| Compound | Symmetry | Case | Theory | Remark | E_f [eV] |
|---|---|---|---|---|---|
| Rb2As2SSe3 | P1, triclinic | neutral S interstitial, 32-atom cell, from the pure elements | DFT (PBEsol) | - | 0.24 |
| MnAu2Al | P6_3/mmc, hexagonal | neutral O at an interstitial site, 32-atom cell, from the pure elements | DFT (r2SCAN) | doubtful | -2.74 |